Calculated properties

Formula  Space group  System  Theory  Remark  Surface energy [J m⁻²]
Cu3Pt4W(1 0 0) surface  #139  3.9 Å film  BEEF-vdW  doubtful: it includes the strain energy of another functional's geometry  1.8
CaSrSi4(1 0 0) surface  #119  4.3 Å film  MACE-MPA-0 (machine-learned potential)  -  0.8
Y2ScAlO6  P21/c  (010) surface, 5.5 Å film  r²SCAN  -  1.5
CoFe5Mn2(11-20) surface  #160  4.8 Å film  GGA-PBEsol  doubtful  3.1
Sn3In(11-20) surface  #187  8.2 Å film  GGA-PBEsol  -  0.5
AlW2(11-20) surface  #164  11.1 Å film  r²SCAN  -  2.7
Pd4BaGe4(0 0 1) surface  #87  4.8 Å film  MACE-MPA-0 (machine-learned potential)  -  0.5
Co3VZr2(10-10) surface  #194  8.7 Å film  HSE  doubtful: it includes the strain energy of another functional's geometry  2.4
NiScP(0 0 1) surface  #62  14.0 Å film  r²SCAN  -  2.1
Mg2Au3Bi  P4/mmm  (110) surface, 4.7 Å film  GGA-PBEsol  -  0.7
SnCu2Te3(1 0 0) surface  #44  4.3 Å film  LDA  doubtful: it includes the strain energy of another functional's geometry  0.4
Al3Ga2As3Sb2(1 0 0) surface  #119  4.2 Å film  GGA-PBEsol  -  0.6
Cu4Pd4Pt(1 0 0) surface  #139  8.0 Å film  EAM (force field)  -  1.8
MnCrV2(1 1 0) surface  #225  8.1 Å film  HISS  doubtful: it includes the strain energy of another functional's geometry  3.6
Pd2Mg5Sr(0 1 0) surface  #71  4.1 Å film  r²SCAN  -  0.8
TiNi2Si3  I4/mmm  (101) surface, 11.0 Å film  HSE  doubtful: it includes the strain energy of another functional's geometry  2.0
HfPd2Cu  P4/mmm  (110) surface, 9.4 Å film  r²SCAN+rVV10+SOC  doubtful: it includes the strain energy of another functional's geometry  1.8
ScY2Mg(1 1 0) surface  #99  9.9 Å film  PET-OMat-S (machine-learned potential)  -  0.8
PdRb2H2(1 0 0) surface  #139  10.6 Å film  HSE  doubtful: it includes the strain energy of another functional's geometry  0.5
CaAl2O4  P21/m  (010) surface, 5.7 Å film  HSE  -  1.0
MoCrAs2(1 1 0) surface  #26  14.5 Å film  GGA-PBEsol  doubtful  1.4
PtRu2Ti3(1 0 1) surface  #123  8.8 Å film  r²SCAN  -  2.5
MoW5Ta6(0 1 0) surface  #71  13.6 Å film  PET-OMAD-S (machine-learned potential)  -  3.1
InAuSb(11-20) surface  #156  12.2 Å film  LDA  doubtful: it includes the strain energy of another functional's geometry  0.9